First-principles data

BaSc2Te4O12 [P-1]
functional: r2SCAN meta-GGA
lattice parameter a: 5.642 Å
unit-cell edge length b: 7.206 Å
unit cell dimension c: 7.966 Å
ρ: 4.798 g/cm³
mean nearest-neighbour distance: 1.932 Å
smallest first-neighbour distance of scandium: 2.070 Å

Si5C2Ge3 [R3m]
functional: r2SCAN meta-GGA
lattice parameter a: 3.579 Å
unit cell dimension c: 44.79 Å
ρ: 3.833 g/cm³
mean nearest-neighbour distance: 2.103 Å
smallest first-neighbour distance of carbon: 1.902 Å
distance from C to its farthest first-shell neighbor: 2.139 Å